DFT results

[PET-OMat-S (machine-learned potential)] Ti2MnIr2PdGa2 (space group P-4m2): shear modulus (Hill average) = 71.77 GPa, Young's modulus (Hill average) = 191.4 GPa, elastic constant C11 = 297.7 GPa, elastic constant C12 = 102.6 GPa, elastic constant C13 = 170.7 GPa, elastic constant C33 = 241.9 GPa
[MACE-MPA-0+D3(BJ) (machine-learned potential)] Cd3Mg3S4Se2 (space group C2/m): shear modulus (Hill average) = 38.03 GPa, Young's modulus (Hill average) = 97.59 GPa, Poisson's ratio (Hill average) = 0.283, longitudinal speed of sound in a polycrystal = 5.043 km/s, transverse speed of sound in a polycrystal = 2.774 km/s, elastic Debye temperature = 342.0 K
[MACE-MPA-0 (machine-learned potential)] ordered Cd0.25Mg0.75Te (space group Pmm2): shear modulus (Hill average) = 11.79 GPa, Young's modulus (Hill average) = 31.65 GPa, Poisson's ratio (Hill average) = 0.343, longitudinal speed of sound in a polycrystal = 3.455 km/s, transverse speed of sound in a polycrystal = 1.690 km/s, elastic Debye temperature = 172.8 K
[SevenNet-0 (machine-learned potential)] Cu8In2Sb (copper indium antimonide) (space group C2/m) (remark: doubtful): shear modulus (Hill average) = 14.77 GPa, Young's modulus (Hill average) = 42.24 GPa, Poisson's ratio (Hill average) = 0.430, longitudinal speed of sound in a polycrystal = 3.745 km/s, transverse speed of sound in a polycrystal = 1.313 km/s, elastic Debye temperature = 179.6 K
[PET-OMAD-S (machine-learned potential)] W2Nb3C5 (tungsten niobium carbide) (space group R-3m): shear modulus (Hill average) = 132.2 GPa, Young's modulus (Hill average) = 346.2 GPa, elastic constant C11 = 471.5 GPa, elastic constant C12 = 201.6 GPa, elastic constant C13 = 237.5 GPa, elastic constant C33 = 430.6 GPa
[PBEsol] ordered HgSe0.125Te0.875 (space group Pmm2): shear modulus (Hill average) = 13.87 GPa, Young's modulus (Hill average) = 37.57 GPa, Poisson's ratio (Hill average) = 0.354, longitudinal speed of sound in a polycrystal = 2.785 km/s, transverse speed of sound in a polycrystal = 1.324 km/s, elastic Debye temperature = 137.1 K
[PET-OMat-S (machine-learned potential)] HfSnPt2S8 (hafnium tin platinum sulfide) (space group C2/m): shear modulus (Hill average) = 26.83 GPa, Young's modulus (Hill average) = 66.39 GPa, Poisson's ratio (Hill average) = 0.237, longitudinal speed of sound in a polycrystal = 3.638 km/s, transverse speed of sound in a polycrystal = 2.135 km/s, elastic Debye temperature = 250.8 K
[rVV10] C7H5P (space group Pc): shear modulus (Hill average) = 3.59 GPa, Young's modulus (Hill average) = 9.54 GPa, Poisson's ratio (Hill average) = 0.331
[MACE-MPA-0 (machine-learned potential)] LuSbO3 (space group R3m): shear modulus (Hill average) = 33.78 GPa, Young's modulus (Hill average) = 89.44 GPa, highest zone-centre vibration of the computed cell = 691.8 cm⁻¹, Poisson's ratio (Hill average) = 0.324, longitudinal speed of sound in a polycrystal = 4.406 km/s, transverse speed of sound in a polycrystal = 2.249 km/s
[MACE-MPA-0 (machine-learned potential)] Ta4Os2NiPdSn4 (space group I-4): shear modulus (Hill average) = 47.92 GPa, Young's modulus (Hill average) = 131.9 GPa, elastic constant C11 = 250.7 GPa, elastic constant C12 = 143.1 GPa, elastic constant C13 = 141.7 GPa, elastic constant C33 = 244.6 GPa
[PBEsol] BaSrPCl (space group R3m): shear modulus (Hill average) = 18.37 GPa, Young's modulus (Hill average) = 46.30 GPa, elastic constant C11 = 62.87 GPa, elastic constant C12 = 20.81 GPa, elastic constant C13 = 21.29 GPa
[PET-OMat-S (machine-learned potential)] RuZrTaN2 (ruthenium zirconium tantalum nitride) (space group R3m): shear modulus (Hill average) = 86.16 GPa, Young's modulus (Hill average) = 232.4 GPa, elastic constant C11 = 361.7 GPa, elastic constant C12 = 218.3 GPa, elastic constant C13 = 179.5 GPa, elastic constant C33 = 422.6 GPa